Ir3 Re1 Y2 (R-3m, no. 166) by r²SCAN -> bulk modulus 212 GPa
F8 Ge2 Ti1 (P2_1/c, no. 14) by r2SCAN+rVV10 -> bulk modulus 31 GPa